DFT (r2SCAN) predicts that AgGa<sub>5</sub>Bi in P4/mmm has a states at the Fermi level per eV per atom of its element (Ag 4d) of 0.070, a states at the Fermi level per eV per atom of its element (Ga 4s) of 0.12, a states at the Fermi level per eV per atom of its element (Ga 4p) of 0.24, a states at the Fermi level per eV per atom of its element (Bi 6s) of 0.038 and a states at the Fermi level per eV per atom of its element (Bi 6p) of 0.41.
DFT (r2SCAN) predicts that ZrCu<sub>4</sub>Zn<sub>8</sub> in I4/mmm has a states at the Fermi level per eV per atom of its element (Zr 4d) of 1.28, a states at the Fermi level per eV per atom of its element (Cu 3d) of 0.098 and a states at the Fermi level per eV per atom of its element (Zn 3d) of 0.008.
DFT (r2SCAN) predicts that Ir<sub>3</sub>S<sub>8</sub> in R-3 has a states at the Fermi level per eV per atom of its element (Ir 5d) of 0.056 and a states at the Fermi level per eV per atom of its element (S 3p) of 0.043.
DFT (r2SCAN) predicts that YCoCuGe<sub>2</sub> in I-4m2 has a states at the Fermi level per eV per atom of its element (Y 4d) of 0.39, a states at the Fermi level per eV per atom of its element (Co 3d) of 0.49, a states at the Fermi level per eV per atom of its element (Cu 3d) of 0.073, a states at the Fermi level per eV per atom of its element (Ge 4s) of 0.021 and a states at the Fermi level per eV per atom of its element (Ge 4p) of 0.19.